Q: What does DFT-HSE06 give for PdPt3Ag2S6 (C2/m)?
A: The average nearest-neighbor distance around Pd (CN = 4) is 2.326 Å and the average nearest-neighbor distance around Pt (CN = 4) is 2.347 Å.